Computed values

Ba2AgLiTe2F2 [No. 115] by SevenNet-l3i5 (machine-learned potential) => formation energy -2.18 eV per atom
AgAu5In2 [No. 25] by DFT-PBEsol => volume 17.9 Å³ per atom
TiFePt2 [I4/mmm] by DFT-r2SCAN => density of states within about 0.2 eV of the Fermi level 0.509 states/eV per atom, mean Fermi velocity 4.697 10⁵ m/s, spin polarisation near the Fermi level -21.05 %, shear modulus (Hill average) 107.7 GPa, Young's modulus (Hill average) 277.6 GPa, elastic constant C11 302.7 GPa
Y2Co3NiSi4 [No. 21] by DFT-HSE06 => density of states within about 0.2 eV of the Fermi level 0.403 states/eV per atom
YbCu2 [No. 227] by DFT-PBEsol (remark: without LO-TO splitting) => highest zone-center phonon frequency 245 cm⁻¹
Ta4N5 [No. 87] by DFT-r2SCAN => volume 11.2 Å³ per atom
LiIn2Se3I [No. 8] by DFT-r2SCAN => volume 30.5 Å³ per atom
CdGe3Zn2O6 [No. 35] by r2SCAN+rVV10 => density of states within about 0.4 eV of the Fermi level 0.189 states/eV per atom
Sc3RhPd2Ga3 [No. 189] by PET-OMAD-S (machine-learned potential) => elastic constant C44 61.07 GPa, Poisson's ratio (Hill average) 0.330, longitudinal speed of sound in a polycrystal 4.816 km/s, transverse speed of sound in a polycrystal 2.428 km/s, elastic Debye temperature 318.1 K
Cs2NaFeI6 [No. 164] by DFT-HSE06 => calculated band gap 1.61 eV
ordered PbCdS0.5Se1.5 [No. 8], under an applied pressure of 3 GPa by DFT-PBEsol (remark: doubtful: the gap is so narrow that the bands may be inverted) => hole mass (harmonic mean over directions) 0.404 m_e
ZrSn3S8 [No. 156] by HSE06+D3(BJ) => calculated band gap 1.90 eV
C51H33Cl3O4S4 [No. 1], under an applied pressure of 2 GPa by rVV10 (remark: doubtful: the cell isn't fully relaxed) => mean electron effective mass 4.59 electron masses
Rb2PbHfSe4 [No. 2], P2/m ordering by GW (G0W0 from r2SCAN) => calculated band gap 1.60 eV
TeSe2 [No. 205] by r2SCAN+D3(BJ) => formation energy 0.18 eV per atom
PbHg2ZnSe4 [No. 6] by DFT-HSE06 (remark: doubtful: it includes the strain energy of another functional's geometry) => formation energy -0.43 eV per atom